DFT-r2SCAN gives AlMgLiF6 (space group P312) an optical dielectric constant calculated with r2SCAN of 1.98. DFT-r2SCAN predicts that BaNa2F4 (space group Pnma) has a volume of 15.1 Å³/atom. DFT-r2SCAN predicts that Ir2B3 (space group P63/mmc) (no spin) has a heat of formation of -0.15 eV atom⁻¹. r2SCAN+D4 predicts that C5H8O4Se2 (space group P1) has a mass density of 2.12 g/cm^3. DFT-HSE06 predicts that MnMgCs2F6 (space group P63mc) has a spin-alignment-induced bandgap narrowing in HSE06 of 0.21 eV and a HSE06 electronic gap with all magnetic moments aligned parallel of 5.94 eV. DFT-HSE06 gives GaPdZrLi (space group F-43m) a volume of 15.6 Å³/atom. DFT-PBE predicts that Mn3GeN (space group Cmcm) has a heat of formation of -0.12 eV atom⁻¹. r2SCAN+rVV10 gives alpha-Mg3Sb2 a heat of formation of -0.49 eV atom⁻¹. As measured, Mg3Sb2 (P-3m1) has a formation enthalpy of -300.1 kJ/mol. r2SCAN+U predicts that Ti5Be2O12 (space group P2/m) has a net magnetic moment μ of 0.00 μB per atom. r2SCAN+U fit to orders, Monte Carlo predicts that CoAgF3 (space group Pm-3m) has a Néel temperature from energy mapping of 154 K. r2SCAN+U gives MnNiBi2O6 (space group C2/c) a heat of formation of -1.50 eV atom⁻¹. DFT-PBE gives PbAgF6 (space group P-1) a maximum local magnetic moment of 0.50 Bohr magnetons, a magnetic polarization J of 0.00 T and a FM stabilisation energy against the most favourable competing order of -11 meV per magnetic atom. r2SCAN+rVV10 predicts that PtI3Cl (space group Cc) has a volume of 32.4 Å³/atom. DFT-r2SCAN gives Hg4OF6 (space group P63mc) a heat of formation of -1.40 eV atom⁻¹. DFT-r2SCAN predicts that Bi2ZnCdBa (space group Pnma) (no spin) has a volume of 31.8 Å³/atom. DFT-PBE predicts that Y2O2Te (space group I4/mmm) has a volume of 19.4 Å³/atom.